According to r²SCAN, FeB-type YNi has a plasma frequency along the a axis of 3.8 eV, a plasma frequency along the b axis of 4.0 eV and a c-axis plasma frequency of 2.7 eV. According to r²SCAN, CuIn2 [Fm-3m] has a ħω_p of 8.5 eV, a Fermi-surface rms of the electron group velocity of 1.35 ×10⁶ m/s, a N_↑(E$_{F}$) + N_↓(E$_{F}$) of 0.32 per eV per atom, an electron–phonon coupling constant λ of 0.32, a transport EPC parameter of 0.30 and a λ$_{tr}$-weighted median phonon energy of 12 meV. According to PBEsol with spin–orbit coupling, LaPdTl [P-62m] has a ħω_p of 2.9 eV, a Fermi-surface rms of the electron group velocity of 0.31 ×10⁶ m/s, a N_↑(E$_{F}$) + N_↓(E$_{F}$) of 0.79 per eV per atom, an electron–phonon coupling constant λ of 0.56, a transport EPC parameter of 0.58 and a λ$_{tr}$-weighted median phonon energy of 9.4 meV. At the r²SCAN level, NiAs-type AlP [P63/mmc] shows a ħω_p of 3.1 eV, a Fermi-surface rms of the electron group velocity of 0.82 ×10⁶ m/s, a N_↑(E$_{F}$) + N_↓(E$_{F}$) of 0.09 per eV per atom, an electron–phonon coupling constant λ of 0.28, a transport EPC parameter of 0.30 and a λ$_{tr}$-weighted median phonon energy of 25 meV. According to r²SCAN, Hf$_{5}$ZnSb$_{3}$ [P6$_{3}$/mcm] has a ħω_p of 2.7 eV, a Fermi-surface rms of the electron group velocity of 0.38 ×10⁶ m/s, a N_↑(E$_{F}$) + N_↓(E$_{F}$) of 0.41 per eV per atom, an electron–phonon coupling constant λ of 0.32, a transport EPC parameter of 0.33 and a λ$_{tr}$-weighted median phonon energy of 12 meV. According to r²SCAN, Ru$_{3}$Al$_{2}$B$_{2}$ [Cmmm] has a ħω_p of 4.0 eV, a Fermi-surface rms of the electron group velocity of 0.44 ×10⁶ m/s, a N_↑(E$_{F}$) + N_↓(E$_{F}$) of 0.36 per eV per atom, an electron–phonon coupling constant λ of 0.98, a transport EPC parameter of 0.90 and a λ$_{tr}$-weighted median phonon energy of 14 meV. At the r²SCAN level, Ti8ON7 [Fm-3m] shows a ħω_p of 4.6 eV, a Fermi-surface rms of the electron group velocity of 0.45 ×10⁶ m/s, a N_↑(E$_{F}$) + N_↓(E$_{F}$) of 0.38 per eV per atom, an electron–phonon coupling constant λ of 0.66, a transport EPC parameter of 0.73 and a λ$_{tr}$-weighted median phonon energy of 31 meV. According to r²SCAN, SrPdGa$_{3}$ [Cmcm] has a plasma frequency along the a axis of 4.1 eV, a plasma frequency along the b axis of 3.6 eV and a c-axis plasma frequency of 4.5 eV. According to r²SCAN, Rb$_{2}$Au$_{3}$ [Immm] has a plasma frequency along the a axis of 4.5 eV, a plasma frequency along the b axis of 4.8 eV and a c-axis plasma frequency of 2.1 eV. At the r²SCAN level, Au$_{2}$HfIn [Fm-3m] shows a ħω_p of 5.7 eV, a Fermi-surface rms of the electron group velocity of 0.94 ×10⁶ m/s, a N_↑(E$_{F}$) + N_↓(E$_{F}$) of 0.27 per eV per atom, an electron–phonon coupling constant λ of 0.47, a transport EPC parameter of 0.52 and a λ$_{tr}$-weighted median phonon energy of 6.0 meV. According to r²SCAN, ScNiCu [Cmcm] has a plasma frequency along the a axis of 4.7 eV, a plasma frequency along the b axis of 3.8 eV and a c-axis plasma frequency of 4.5 eV. According to r²SCAN, LaPtGe [I4$_{1}$md] has a ħω_p of 3.0 eV, a Fermi-surface rms of the electron group velocity of 0.37 ×10⁶ m/s, a logarithmic average phonon frequency ω$_{log}$ of 9.4 meV, a ħω̄_2 of 11 meV, a product λ⟨ω²⟩ of electron-phonon coupling strength and mean-square phonon energy of 120 meV² and a phonon energy at which the cumulative electron-phonon coupling λ(ω) reaches half its total of 8.9 meV. At the r²SCAN level, dysprosium ruthenium silicide (DyRu₂Si₂) [I4/mmm, tetragonal] shows a ħω_p of 4.7 eV, a Fermi-surface rms of the electron group velocity of 0.59 ×10⁶ m/s, a N_↑(E$_{F}$) + N_↓(E$_{F}$) of 0.41 per eV per atom, an electron–phonon coupling constant λ of 0.30, a transport EPC parameter of 0.31 and a λ$_{tr}$-weighted median phonon energy of 16 meV. According to PBEsol with spin–orbit coupling, NiAs-type NiPo has a ħω_p of 4.8 eV, a Fermi-surface rms of the electron group velocity of 0.48 ×10⁶ m/s, a N_↑(E$_{F}$) + N_↓(E$_{F}$) of 0.73 per eV per atom, an electron–phonon coupling constant λ of 0.43, a transport EPC parameter of 0.44 and a λ$_{tr}$-weighted median phonon energy of 12 meV. At the r²SCAN level, Ba$_{3}$Nb$_{2}$O$_{7}$ [I4/mmm] shows a ħω_p of 3.3 eV, a Fermi-surface rms of the electron group velocity of 0.53 ×10⁶ m/s, a logarithmic average phonon frequency ω$_{log}$ of 32 meV, a ħω̄_2 of 43 meV, a product λ⟨ω²⟩ of electron-phonon coupling strength and mean-square phonon energy of 380 meV² and a phonon energy at which the cumulative electron-phonon coupling λ(ω) reaches half its total of 41 meV. At the r²SCAN level, Ta$_{2}$C [Pnnm] shows a ħω_p of 3.3 eV, a Fermi-surface rms of the electron group velocity of 0.51 ×10⁶ m/s, a N_↑(E$_{F}$) + N_↓(E$_{F}$) of 0.23 per eV per atom, an electron–phonon coupling constant λ of 0.22, a transport EPC parameter of 0.23 and a λ$_{tr}$-weighted median phonon energy of 19 meV. According to r²SCAN, CaMgAg [Pnma] has a ħω_p of 4.8 eV, a Fermi-surface rms of the electron group velocity of 0.65 ×10⁶ m/s, a logarithmic average phonon frequency ω$_{log}$ of 13 meV, a ħω̄_2 of 17 meV, a product λ⟨ω²⟩ of electron-phonon coupling strength and mean-square phonon energy of 71 meV² and a phonon energy at which the cumulative electron-phonon coupling λ(ω) reaches half its total of 15 meV. According to r²SCAN, As3Se2 [R-3m] has a ħω_p of 3.1 eV, a Fermi-surface rms of the electron group velocity of 0.48 ×10⁶ m/s, a N_↑(E$_{F}$) + N_↓(E$_{F}$) of 0.38 per eV per atom, an electron–phonon coupling constant λ of 0.51, a transport EPC parameter of 0.56 and a λ$_{tr}$-weighted median phonon energy of 11 meV. According to PBEsol with spin–orbit coupling, TiTaB2 [Amm2] has a ħω_p of 4.8 eV, a Fermi-surface rms of the electron group velocity of 0.49 ×10⁶ m/s, a logarithmic average phonon frequency ω$_{log}$ of 37 meV, a ħω̄_2 of 49 meV, a product λ⟨ω²⟩ of electron-phonon coupling strength and mean-square phonon energy of 680 meV² and a phonon energy at which the cumulative electron-phonon coupling λ(ω) reaches half its total of 36 meV. At the PBEsol with spin–orbit coupling level, Ta2V3Si [P63/mmc] shows a plasma frequency along the a axis of 3.2 eV and a c-axis plasma frequency of 3.9 eV. At the r²SCAN level, Sc$_{3}$Cu$_{4}$Ge$_{4}$ [Immm] shows a plasma frequency along the a axis of 3.8 eV, a plasma frequency along the b axis of 3.1 eV and a c-axis plasma frequency of 2.4 eV. At the r²SCAN level, Y4TeS3 [P63/mmc] shows a ħω_p of 2.6 eV, a Fermi-surface rms of the electron group velocity of 0.43 ×10⁶ m/s, a logarithmic average phonon frequency ω$_{log}$ of 16 meV, a ħω̄_2 of 19 meV, a product λ⟨ω²⟩ of electron-phonon coupling strength and mean-square phonon energy of 120 meV² and a phonon energy at which the cumulative electron-phonon coupling λ(ω) reaches half its total of 15 meV. According to r²SCAN, YPdGa [Pnma] has a ħω_p of 3.8 eV, a Fermi-surface rms of the electron group velocity of 0.45 ×10⁶ m/s, a logarithmic average phonon frequency ω$_{log}$ of 11 meV, a ħω̄_2 of 13 meV, a product λ⟨ω²⟩ of electron-phonon coupling strength and mean-square phonon energy of 90 meV² and a phonon energy at which the cumulative electron-phonon coupling λ(ω) reaches half its total of 11 meV. According to r²SCAN, Ba$_{3}$Al$_{2}$Sn$_{2}$ [Immm] has a ħω_p of 2.0 eV, a Fermi-surface rms of the electron group velocity of 0.39 ×10⁶ m/s, a logarithmic average phonon frequency ω$_{log}$ of 12 meV, a ħω̄_2 of 15 meV, a product λ⟨ω²⟩ of electron-phonon coupling strength and mean-square phonon energy of 69 meV² and a phonon energy at which the cumulative electron-phonon coupling λ(ω) reaches half its total of 12 meV. At the r²SCAN level, ZrCuGe [Pnma] shows a ħω_p of 3.1 eV, a Fermi-surface rms of the electron group velocity of 0.39 ×10⁶ m/s, a logarithmic average phonon frequency ω$_{log}$ of 18 meV, a ħω̄_2 of 20 meV, a product λ⟨ω²⟩ of electron-phonon coupling strength and mean-square phonon energy of 110 meV² and a phonon energy at which the cumulative electron-phonon coupling λ(ω) reaches half its total of 18 meV. At the PBEsol with spin–orbit coupling level, Sc$_{3}$Sb$_{2}$Te [Immm] shows a plasma frequency along the a axis of 3.7 eV, a plasma frequency along the b axis of 3.9 eV and a c-axis plasma frequency of 3.7 eV. At the PBEsol with spin–orbit coupling level, Y$_{2}$Ga$_{2}$Te [R-3m] shows a ħω_p of 2.7 eV, a Fermi-surface rms of the electron group velocity of 0.56 ×10⁶ m/s, a N_↑(E$_{F}$) + N_↓(E$_{F}$) of 0.21 per eV per atom, an electron–phonon coupling constant λ of 0.17, a transport EPC parameter of 0.18 and a λ$_{tr}$-weighted median phonon energy of 18 meV. According to r²SCAN, Ca$_{4}$Cu$_{3}$Zn [Pmm2] has a plasma frequency along the a axis of 4.2 eV, a plasma frequency along the b axis of 5.2 eV and a c-axis plasma frequency of 3.4 eV. According to r²SCAN, CaMgGa [P-62m] has a plasma frequency along the a axis of 3.3 eV and a c-axis plasma frequency of 5.4 eV. At the r²SCAN level, HoPtAs [P6$_{3}$/mmc] shows a ħω_p of 3.1 eV, a Fermi-surface rms of the electron group velocity of 0.59 ×10⁶ m/s, a N_↑(E$_{F}$) + N_↓(E$_{F}$) of 0.21 per eV per atom, an electron–phonon coupling constant λ of 0.34, a transport EPC parameter of 0.37 and a λ$_{tr}$-weighted median phonon energy of 9.7 meV. At the PBEsol with spin–orbit coupling level, Sc5Bi4Te [I4/m] shows a ħω_p of 3.1 eV, a Fermi-surface rms of the electron group velocity of 0.53 ×10⁶ m/s, a N_↑(E$_{F}$) + N_↓(E$_{F}$) of 0.34 per eV per atom, an electron–phonon coupling constant λ of 0.19, a transport EPC parameter of 0.23 and a λ$_{tr}$-weighted median phonon energy of 21 meV. At the r²SCAN level, Ca2MgPt2 [Immm] shows a ħω_p of 5.0 eV, a Fermi-surface rms of the electron group velocity of 0.71 ×10⁶ m/s, a logarithmic average phonon frequency ω$_{log}$ of 13 meV, a ħω̄_2 of 17 meV, a product λ⟨ω²⟩ of electron-phonon coupling strength and mean-square phonon energy of 65 meV² and a phonon energy at which the cumulative electron-phonon coupling λ(ω) reaches half its total of 13 meV.